Computed values

crystal, space group, system, theory, remark, result
trigonal Na2PtC2, "P-3m1, No. 164", -, r2SCAN, -, calculated direct gap Eg^dir 0.51 eV
tetragonal BaCaCuMnO5, "P4/nmm, No. 129", -, r2SCAN, the magnetic order is undecided, maximum local magnetic moment 2.27 μB; magnetisation μ0M 0.00 T; ferromagnetic stabilization energy relative to the lowest competing magnetic order -0.6 meV per magnetic atom
orthorhombic LaMn3Si2, "Imma, No. 74", -, PBE, -, maximum local magnetic moment 2.32 μB; magnetisation μ0M 0.74 T; absolute DOS spin polarization at EF 66 %; ferromagnetic stabilization energy relative to the lowest competing magnetic order 56 meV per magnetic atom
triclinic Na3SrBiO5, "P-1, No. 2", -, r2SCAN, the crystal is unstable, energy required to liberate one O2 molecule 2.48 eV per molecule
CsTaB2O6, Amm2, "gap: HSE06, wavelength: 589, thickness: 500", r2SCAN, -, calculated Kane energy parameter of the lowest vertical band-to-band transition 0.61 eV
cubic Mg2PdSb, "Fm-3m, No. 225", -, r2SCAN+rVV10, -, density 6.01 g cm⁻³; ΔE vs. competing phases 247 meV/atom; cohesion energy 3.07 eV/atom; DOS at the Fermi level 0.34 per eV per atom
monoclinic LiBO2 (lithium metaborate), "P21, No. 4", -, HSE06, -, magnetization M 0.0 Bohr magnetons per atom
α-vanadyl sulfate, -, -, r2SCAN+U+rVV10, -, calculated direct gap Eg^dir 1.95 eV
tetragonal SrZrF6 (strontium hexafluorozirconate), "P42/m, No. 84", -, r2SCAN, -, magnetization M 0.0 Bohr magnetons per atom
trigonal Ir2ZnSn2, "P-3m1, No. 164", -, r2SCAN, -, calculated VBM–CBM gap 0.0 eV
cubic Tl6VI8, "Fm-3m, No. 225", -, r2SCAN+U+rVV10, -, volume per atom 43 Å³/atom
cubic VBe2, "Fd-3m, No. 227", -, r2SCAN, -, bulk modulus 167 GPa
rhombohedral MgHfO3 (magnesium hafnate), "R3c, No. 161", -, r2SCAN, -, magnetization M 0.0 Bohr magnetons per atom
cubic Ac2ZnTiO6, "Fm-3m, No. 225", -, HSE06, -, calculated direct gap Eg^dir 4.92 eV
tetragonal La3MoN5, "I4/mcm, No. 140", -, r2SCAN+rVV10, -, density 6.93 g cm⁻³; ΔE vs. competing phases -2 meV/atom; cohesion energy 6.20 eV/atom
AsTe2, C2, -, r2SCAN+rVV10, -, density 6.02 g cm⁻³; ΔE vs. competing phases 44 meV/atom; cohesion energy 2.65 eV/atom; DOS at the Fermi level 0.44 per eV per atom